## SrYCd4 [I-4m2, #119]
r2SCAN results
remark: doubtful: two programs disagree under PBEsol
volumetric mass density: 6.132 g cm⁻³

## NiRhCu8 [P2/m]
PBEsol results
volumetric mass density: 9.689 g cm⁻³
mean nearest-neighbor separation: 2.509 Å
lattice parameter a: 4.370 Å
lattice constant b: 2.545 Å
lattice constant c: 10.41 Å
β (conventional cell): 97.41 degrees

## Sn7Ge3Pb2 [P3m1]
r2SCAN results
volumetric mass density: 6.113 g cm⁻³
mean nearest-neighbor separation: 2.725 Å
lattice parameter a: 4.531 Å
lattice constant c: 22.35 Å
average distance between Pb and its 4 nearest neighbours: 2.857 Å

## Ba2CaB2O6 [R-3m, #166]
r2SCAN results
volumetric mass density: 4.720 g cm⁻³
mean nearest-neighbor separation: 1.726 Å
lattice parameter a: 5.495 Å
lattice constant c: 17.45 Å
average of the 6 shortest interatomic distances from the Ca site: 2.308 Å

## WRhNi4 [F-43m, #216]
r2SCAN results
volumetric mass density: 12.44 g cm⁻³
mean nearest-neighbor separation: 2.441 Å
lattice parameter a: 6.531 Å
average of the 16 shortest interatomic distances from the Rh site: 2.738 Å

## CuAgSe4O10 [P-1]
r2SCAN+D3(BJ) results
volumetric mass density: 4.621 g cm⁻³
mean nearest-neighbor separation: 1.737 Å
lattice parameter a: 5.288 Å
lattice constant b: 6.671 Å
lattice constant c: 7.606 Å
average distance between Ag and its 4 nearest neighbours: 2.131 Å

## CsRb3Sr2Ca2As4 [Fmm2, #42]
r2SCAN results
volumetric mass density: 3.451 g cm⁻³
mean nearest-neighbor separation: 3.200 Å
lattice parameter a: 10.62 Å
lattice constant b: 10.62 Å
lattice constant c: 16.12 Å
mean Rb NN distance: 3.511 Å

## CdCN2 [I-4m2, #119]
r2SCAN results
volumetric mass density: 3.784 g cm⁻³
mean nearest-neighbor separation: 1.472 Å
lattice parameter a: 3.704 Å
lattice constant c: 9.750 Å
average of the 4 shortest interatomic distances from the Cd site: 2.214 Å

## GaAl3Sb4 [P3m1]
r2SCAN results
volumetric mass density: 4.516 g cm⁻³
mean nearest-neighbor separation: 2.667 Å
lattice parameter a: 4.347 Å
lattice constant c: 14.33 Å
average of the 4 shortest interatomic distances from the Sb site: 2.670 Å

## scheelite-type SrMoO4 [I41/a]
r2SCAN results
volumetric mass density: 4.686 g cm⁻³
mean nearest-neighbor separation: 1.909 Å
lattice parameter a: 5.411 Å
lattice constant c: 11.98 Å
average of the 8 shortest interatomic distances from the Sr site: 2.598 Å
observed: density = 4.662 g/cm³ (scheelite), a = 5.371, c = 11.964 Å (tetragonal)

## Ag4I3Br [I-42m]
r2SCAN results
volumetric mass density: 5.410 g cm⁻³
mean nearest-neighbor separation: 2.774 Å
lattice parameter a: 6.496 Å
lattice constant c: 12.98 Å
average of the 4 shortest interatomic distances from the I site: 2.838 Å

## Au2ZnSnTe4 [I-42m, #121]
r2SCAN results
volumetric mass density: 7.154 g cm⁻³
mean nearest-neighbor separation: 2.709 Å
lattice parameter a: 6.301 Å
lattice constant c: 12.72 Å
average of the 4 shortest interatomic distances from the Au site: 2.722 Å

## Hf4WCr [P4/mmm, #123]
r2SCAN results
volumetric mass density: 13.39 g cm⁻³
mean nearest-neighbor separation: 2.863 Å
lattice parameter a: 3.373 Å
lattice constant c: 10.35 Å
average of the 14 shortest interatomic distances from the Hf site: 3.155 Å

## Mo3Al2Cu3 [P-4m2]
r2SCAN results
volumetric mass density: 7.932 g cm⁻³
mean nearest-neighbor separation: 2.616 Å
lattice parameter a: 3.889 Å
lattice constant c: 7.369 Å
average of the 12 shortest interatomic distances from the Al site: 2.703 Å

## Ni2AuCu3 [P4/mmm, #123]
r2SCAN results
volumetric mass density: 11.57 g cm⁻³
mean nearest-neighbor separation: 2.471 Å
lattice parameter a: 2.900 Å
lattice constant c: 8.616 Å
average of the 14 shortest interatomic distances from the Ni site: 2.621 Å

## Ga2Al4N3As3 [Pmm2, #25]
r2SCAN results
volumetric mass density: 4.537 g cm⁻³
mean nearest-neighbor separation: 2.119 Å
lattice parameter a: 3.590 Å
lattice constant b: 3.614 Å
lattice constant c: 14.50 Å
average of the 4 shortest interatomic distances from the N site: 2.007 Å

## Zr4CN2 [I4/mmm, #139]
r2SCAN results
volumetric mass density: 6.762 g cm⁻³
mean nearest-neighbor separation: 2.270 Å
lattice parameter a: 4.604 Å
lattice constant c: 9.380 Å
Zr-site bond distance averaged over the first neighbor shell: 2.305 Å

## ZrTe2 [P21/m]
r2SCAN results
volumetric mass density: 6.446 g cm⁻³
mean nearest-neighbor separation: 2.943 Å
lattice parameter a: 5.839 Å
lattice constant b: 4.228 Å
lattice constant c: 7.596 Å
β (conventional cell): 107.9 degrees
observed: ZrTe2 (P-3m1): density = 6.38 g/cm³

## Cu5AuGa2 [I4/mmm, #139]
r2SCAN results
volumetric mass density: 10.39 g cm⁻³
mean nearest-neighbor separation: 2.633 Å
lattice parameter a: 5.336 Å
lattice constant c: 7.346 Å
average distance between Cu and its 12 nearest neighbours: 2.645 Å
average distance between Au and its 12 nearest neighbours: 2.645 Å

## NiPd3Zn4As4 [P-43m]
r2SCAN results
volumetric mass density: 7.757 g cm⁻³
mean nearest-neighbor separation: 2.455 Å
lattice parameter a: 5.858 Å
average distance between Ni and its 8 nearest neighbours: 2.421 Å
average distance between Pd and its 8 nearest neighbours: 2.578 Å

## In3GaNAs3 [Cm]
r2SCAN results
volumetric mass density: 5.793 g cm⁻³
mean nearest-neighbor separation: 2.363 Å
lattice parameter a: 13.51 Å
lattice constant b: 4.020 Å
lattice constant c: 7.021 Å
β (conventional cell): 101.0 degrees

## Hg2Zn5S5Te2 [R3m]
r2SCAN results
volumetric mass density: 5.686 g cm⁻³
mean nearest-neighbor separation: 2.433 Å
lattice parameter a: 4.063 Å
lattice constant c: 70.07 Å
average of the 4 shortest interatomic distances from the Hg site: 2.546 Å

## Cd6TeSe5 [Cm, #8]
HSE06 results
volumetric mass density: 5.521 g cm⁻³
mean nearest-neighbor separation: 2.672 Å
lattice parameter a: 21.68 Å
lattice constant b: 4.395 Å
lattice constant c: 7.609 Å
β (conventional cell): 96.71 degrees

## KTlCu2Br2Cl2 [C2]
r2SCAN results
volumetric mass density: 4.306 g cm⁻³
mean nearest-neighbor separation: 2.439 Å
lattice parameter a: 10.82 Å
lattice constant b: 7.908 Å
lattice constant c: 7.657 Å
β (conventional cell): 135.0 degrees

## In2Mg [I4/mcm, #140]
r2SCAN results
volumetric mass density: 5.635 g cm⁻³
mean nearest-neighbor separation: 3.030 Å
lattice parameter a: 7.151 Å
lattice constant c: 5.854 Å
average of the 2 shortest interatomic distances from the Mg site: 2.927 Å

## La6SnSiC2 [Fm-3m, #225]
r2SCAN results
volumetric mass density: 5.997 g cm⁻³
mean nearest-neighbor separation: 2.805 Å
lattice parameter a: 10.36 Å
average distance between La and its 2 nearest neighbours: 2.590 Å

## KCuI2 [I-42d, #122]
HSE06 results
volumetric mass density: 3.964 g cm⁻³
mean nearest-neighbor separation: 2.871 Å
lattice parameter a: 7.915 Å
lattice constant c: 9.532 Å
average of the 2 shortest interatomic distances from the I site: 2.657 Å

## L12 TiIr3 [Pm-3m], +2% biaxial strain in the (001) plane
r2SCAN results
volumetric mass density: 17.79 g cm⁻³
mean nearest-neighbor separation: 2.725 Å
minimum distance from Ti to its nearest neighbors: 2.725 Å
longest Ti bond length in the first coordination shell: 2.777 Å
ε⊥ (normal to the (001) plane): -1.903 %

## LiCdPS4 [I-4, #82]
r2SCAN results
volumetric mass density: 2.804 g cm⁻³
mean nearest-neighbor separation: 2.175 Å
lattice parameter a: 6.004 Å
lattice constant c: 9.155 Å
S-site bond distance averaged over the first neighbor shell: 2.049 Å

## TeS2 [P41212]
r2SCAN results
volumetric mass density: 3.810 g cm⁻³
mean nearest-neighbor separation: 2.388 Å
lattice parameter a: 6.121 Å
lattice constant c: 8.920 Å
average of the 2 shortest interatomic distances from the S site: 2.538 Å

## Al2Ga2P2NSb [Pmm2, #25]
r2SCAN results
volumetric mass density: 4.246 g cm⁻³
mean nearest-neighbor separation: 2.210 Å
lattice parameter a: 3.730 Å
lattice constant b: 7.783 Å
lattice constant c: 5.270 Å
average of the 4 shortest interatomic distances from the N site: 2.035 Å

## In2Ga4AsP3Bi2 [C2, #5]
r2SCAN results
volumetric mass density: 5.824 g cm⁻³
mean nearest-neighbor separation: 2.495 Å
lattice parameter a: 5.886 Å
lattice constant b: 18.01 Å
lattice constant c: 5.886 Å
β (conventional cell): 90.72 degrees